Computed values

Task: estimate the HSE06 result for interstitial Ti in HfZrO4 (P-1) (an ordered alloy, with the pure elements as reservoirs) (remark: a lower state may be missing; a hybrid suits this metal reservoir poorly; not checked against measurements).
Answer: defect formation energy at the valence band maximum (q = -1) 8.16 eV and defect formation energy at the valence band maximum (q = -2) 13.48 eV

Q: What does r2SCAN with HSE06 band edges give for Ir on Bi's site in orthorhombic SrBi2Ta2O9 (Cmc21) (in the growth that favours it most, with chemical potentials relative to the elements of 0 eV for Ir and -1.24 eV for Bi) (remark: not checked against measurements)?
A: The defect formation energy at the valence band maximum (q = +5) is -4.35 eV, the defect formation energy at the valence band maximum (q = +4) is -3.71 eV, the defect formation energy at the valence band maximum (q = +3) is -2.64 eV, the defect formation energy at the valence band maximum (q = +2) is -1.23 eV, the defect formation energy at the valence band maximum (q = +1) is 0.41 eV and the defect formation energy at the valence band maximum (q = 0) is 2.40 eV.

Q: What does r2SCAN with HSE06 band edges give for the point defect N_O in rhombohedral perovskite AlLaO3 (dopant-favourable growth limit, (Δμ_N, Δμ_O) = (-1.03, -4.43) eV with respect to the elements) (remark: not checked against measurements)?
A: The defect formation energy at the valence band maximum (q = +3) is -1.39 eV, the defect formation energy at the valence band maximum (q = +2) is -0.25 eV, the defect formation energy at the valence band maximum (q = +1) is 0.79 eV, the defect formation energy at the valence band maximum (q = 0) is 2.19 eV, the defect formation energy at the valence band maximum (q = -1) is 4.24 eV and the formation energy with the Fermi level at midgap is 1.58 eV.

Task: estimate the HSE06 result for the point defect La_Ti in rhombohedral BaO3Ti (R3m, rhombohedral) (μi = μi(pure element) for every species) (remark: a hybrid suits this metal reservoir poorly; not checked against measurements).
Answer: defect formation energy at the valence band maximum (q = +1) 2.58 eV

Task: estimate the r2SCAN with HSE06 band edges result for the point defect C_O in B1 MgO (dopant-favourable growth limit, (Δμ_C, Δμ_O) = (0, -5.95) eV with respect to the elements) (remark: an unsure finite-size correction; not checked against measurements).
Answer: defect formation energy at the valence band maximum (q = +6) -3.48 eV

Task: estimate the r2SCAN with HSE06 band edges result for the point defect Au_i in zinc-blende BP (optimal growth conditions for doping, Au at 0 eV on a chemical-potential scale where the pure element is 0) (remark: a lower state may be missing; not converged with the cell's size; not checked against measurements).
Answer: defect formation energy at the valence band maximum (q = -1) 11.00 eV

Task: estimate the r2SCAN with HSE06 band edges result for the point defect Er_Al in ordered Ga0.125Al0.875N (Cm, monoclinic) (ordered alloy, substitution at a 2a site surrounded by 4 nitrogen atoms on average 1.90 Å away, with erbium and aluminum chemical potentials of 0 and 0 eV referenced to the pure elements) (remark: not converged with the cell's size; the guest's 4f shell is frozen; not checked against measurements).
Answer: defect formation energy at the valence band maximum (q = 0) 1.27 eV and defect formation energy at the valence band maximum (q = -1) 7.15 eV

Task: estimate the r2SCAN with HSE06 band edges result for the point defect Ir_Pb in O6Pb2TiZr (R3m, rhombohedral) (Wyckoff 3a site with 9 O neighbours, mean distance 2.77 Å, under the most favourable growth conditions, Δμ_Ir = 0 eV and Δμ_Pb = -0.98 eV relative to the elemental phases) (remark: a lower state may be missing; not checked against measurements).
Answer: defect formation energy at the valence band maximum (q = +4) -1.82 eV, defect formation energy at the valence band maximum (q = +3) -0.94 eV, defect formation energy at the valence band maximum (q = +2) -0.17 eV, defect formation energy at the valence band maximum (q = +1) 1.16 eV, defect formation energy at the valence band maximum (q = 0) 2.64 eV and defect formation energy at the valence band maximum (q = -1) 4.45 eV

Q: What does r2SCAN with HSE06 band edges give for the point defect W_i in ordered Ga0.25Al0.75P (P-43m, cubic) (chemically ordered alloy, growth conditions giving the lowest formation energy, Δμ(W) = 0 eV with respect to elemental W) (remark: a lower state may be missing; the defect may not keep this charge in a larger cell; an unsure finite-size correction; not checked against measurements)?
A: The defect formation energy at the valence band maximum (q = +4) is 3.08 eV.

Task: estimate the r2SCAN+rVV10 with HSE06 band edges result for Be on Pb's site in galena (PbS) (Fm-3m) (in the growth that favours it most, with chemical potentials relative to the elements of -1.14 eV for Be and 0 eV for Pb) (remark: not checked against measurements).
Answer: defect formation energy at the valence band maximum (q = 0) 1.27 eV and formation energy with the Fermi level at midgap 1.27 eV

Q: What does r2SCAN+rVV10 with HSE06 band edges give for the point defect Re_Ge in cristobalite-like GeSe2 (I-42d, tetragonal) (Δμ_Re = 0 eV, Δμ_Ge = 0 eV, relative to the elemental phases) (remark: not checked against measurements)?
A: The defect formation energy at the valence band maximum (q = +2) is 0.72 eV, the defect formation energy at the valence band maximum (q = +1) is 0.85 eV, the defect formation energy at the valence band maximum (q = 0) is 1.73 eV, the defect formation energy at the valence band maximum (q = -2) is 5.20 eV and the defect formation energy at the valence band maximum (q = -3) is 7.48 eV.

Task: estimate the r2SCAN+rVV10 with HSE06 band edges result for interstitial Ni in GaAlSb2 (P-4m2) (an ordered alloy, in the growth that favours it most, with chemical potentials relative to the elements of -0.86 eV for Ni) (remark: a lower state may be missing; not checked against measurements).
Answer: defect formation energy at the valence band maximum (q = +2) 2.38 eV, defect formation energy at the valence band maximum (q = +1) 2.00 eV, defect formation energy at the valence band maximum (q = 0) 2.15 eV, defect formation energy at the valence band maximum (q = -1) 3.69 eV, defect formation energy at the valence band maximum (q = -2) 4.82 eV and formation energy with the Fermi level at midgap 2.15 eV

Task: estimate the r2SCAN+rVV10 with HSE06 band edges result for O on Se's site in rhombohedral Bi2Se3 (R-3m) (on the 6c site with 3 Bi neighbours at a mean 2.85 Å, in the growth that favours it most, with chemical potentials relative to the elements of -1.69 eV for O and 0 eV for Se) (remark: a lower state may be missing; not checked against measurements).
Answer: defect formation energy at the valence band maximum (q = 0) 1.06 eV and formation energy with the Fermi level at midgap 1.06 eV

Q: What does r2SCAN with HSE06 band edges give for the point defect Si_i in Al7BN8 (Cm, monoclinic) (chemically ordered alloy, growth conditions giving the lowest formation energy, Δμ(Si) = 0 eV with respect to elemental Si) (remark: a lower state may be missing; not converged with the cell's size; not checked against measurements)?
A: The defect formation energy at the valence band maximum (q = +1) is 0.16 eV.

Q: What does r2SCAN+rVV10 with HSE06 band edges + a polaron self-interaction correction give for the point defect Ir_As in alpha-As2Se3 (occupying the 4e lattice site, which has 3 selenium nearest neighbours at 2.43 Å on average, grown to best favour this defect, with iridium and arsenic chemical potentials of -1.54 eV and -0.34 eV measured from their elemental values) (remark: a lower state may be missing; not checked against measurements)?
A: The defect formation energy at the valence band maximum (q = +1) is 2.23 eV.

Task: estimate the HSE06 result for C on Al's site in alpha-AlF3 (R-3c) (with the pure elements as reservoirs) (remark: an unsure finite-size correction; not checked against measurements).
Answer: defect formation energy at the valence band maximum (q = -5) 58.49 eV

Q: What does r2SCAN with HSE06 band edges give for the point defect Ce_Al in ordered In0.25Al0.75P (P-43m, cubic) (chemically ordered alloy, growth conditions giving the lowest formation energy, Δμ(Ce) = -2.81 eV, Δμ(Al) = -0.74 eV with respect to elemental Ce and Al) (remark: not converged with the cell's size; not checked against measurements)?
A: The defect formation energy at the valence band maximum (q = -1) is 5.06 eV.

Q: What does r2SCAN with HSE06 band edges give for the point defect C_i in zircon-type O4SiZr (optimal growth conditions for doping, C at 0 eV on a chemical-potential scale where the pure element is 0) (remark: a lower state may be missing; an unsure finite-size correction; not checked against measurements)?
A: The defect formation energy at the valence band maximum (q = +4) is -4.09 eV.

Task: estimate the r2SCAN with HSE06 band edges result for the point defect Na_Al in ordered In0.5Al0.5P (P-4m2, tetragonal) (dopant-favourable growth limit, (Δμ_Na, Δμ_Al) = (-0.73, -1.21) eV with respect to the elements) (remark: not checked against measurements).
Answer: defect formation energy at the valence band maximum (q = -2) 4.21 eV and formation energy with the Fermi level at midgap 1.95 eV

Q: What does r2SCAN with HSE06 band edges give for substitutional Er on the In site in Al3InAs4 (P-43m) (atomically ordered alloy, growth limit most favourable to defect formation, erbium and indium chemical potentials of -2.74 and 0 eV, respectively, measured from the elements) (remark: the defect may not keep this charge in a larger cell; the guest's 4f shell is frozen; not checked against measurements)?
A: The defect formation energy at the valence band maximum (q = +1) is 2.35 eV and the defect formation energy at the valence band maximum (q = -1) is 4.47 eV.

Q: What does HSE06 give for the point defect Pd_i in cubic Dy2O3 (μi = μi(pure element) for every species) (remark: a lower state may be missing; a hybrid suits this metal reservoir poorly; the guest's 4f shell is frozen; not checked against measurements)?
A: The defect formation energy at the valence band maximum (q = 0) is 3.62 eV and the defect formation energy at the valence band maximum (q = -2) is 13.08 eV.

Q: What does r2SCAN+rVV10 with HSE06 band edges + a hydrogenic model with r2SCAN's band mass give for the point defect N_i in rock-salt PbSe (Fm-3m, cubic) (optimal growth conditions for doping, N at -1.03 eV on a chemical-potential scale where the pure element is 0) (remark: a lower state may be missing; not checked against measurements)?
A: The defect formation energy at the valence band maximum (q = 0) is 4.19 eV.

Q: What does r2SCAN with HSE06 band edges give for the point defect W_Zn in sphalerite (SZn) (dopant-favourable growth limit, (Δμ_W, Δμ_Zn) = (0, -0.61) eV with respect to the elements) (remark: an unsure finite-size correction; not checked against measurements)?
A: The defect formation energy at the valence band maximum (q = +3) is 0.14 eV.

Q: What does r2SCAN+rVV10 with HSE06 band edges give for interstitial P in rhombohedral Bi2Te3 (R-3m) (in the growth that favours it most, with chemical potentials relative to the elements of 0 eV for P) (remark: a lower state may be missing; not checked against measurements)?
A: The defect formation energy at the valence band maximum (q = +3) is 0.70 eV, the defect formation energy at the valence band maximum (q = +2) is 1.32 eV, the defect formation energy at the valence band maximum (q = +1) is 1.76 eV, the defect formation energy at the valence band maximum (q = 0) is 2.21 eV, the defect formation energy at the valence band maximum (q = -1) is 2.64 eV and the formation energy with the Fermi level at midgap is 1.97 eV.